DFT results

At the DFT (r2SCAN) level, the Ge impurity in HCP Co at T = 550 K shows a free energy of grain boundary segregation of -0.097 eV, a segregation energy at the most favorable site of -0.168 eV and a volume increase per atom of solute in solid solution of 2.896 Å3.

At the r2SCAN+rVV10 with HSE06 band edges level, antimonene monolayer supported on Mg(0001) (remark: this method failed a lab check: a barrier's change between two contacts, against spectra) shows a Schottky barrier height for electrons of 0.684 eV and a Schottky barrier height for holes of 0.785 eV.

According to DFT (r2SCAN), VCoSi on CdSe(10-10) has an interface energy per unit area of 1.42 J m-2.

At the r2SCAN+rVV10 level, Pm-3m ScPd3(111) on P4/mmm TiAl(101) shows a work of separation W_sep of 4.14 J m-2, a shortest nearest-neighbor distance across the interface of 2.65 Å and a work function difference (ScPd3 minus TiAl) of 0.10 eV.

According to r2SCAN+rVV10, HoRh(110) on InBr(010) (remark: this method failed a lab check: work of separation) has a work of separation W_sep of 1.38 J m-2.

At the r2SCAN+rVV10 with HSE06 band edges level, the Sr3BiN(100)/HfO2(010) [Pbca] heterointerface shows a ΔEv (Sr3BiN relative to HfO2) of 3.96 eV and a ΔEc (Sr3BiN relative to HfO2) of -1.32 eV.

At the DFT (r2SCAN) level, a Ti3Pb/a-SiO2 stack (remark: a learned potential made the glass) shows an effective gate work function φm,eff of 4.058 eV, a Φm of the separated electrode of 4.081 eV and a work of adhesion Wad for rigid separation of 0.675 J m-2.

According to r2SCAN+rVV10, TiSi2(010) [Cmcm] on Cr5B3(001) has a work of separation W_sep of 6.05 J m-2, a shortest nearest-neighbor distance across the interface of 2.06 Å and a work function difference (TiSi2 minus Cr5B3) of -0.70 eV.